Computed values

Within HSE06, Rb4HI2Cl (space group Cmmm) (remark: doubtful: it includes the strain energy of another functional's geometry) is found to have a mixing enthalpy with respect to Cmmm Rb4HCl3 and Cmmm Rb4HI3 of 35.39 meV atom⁻¹.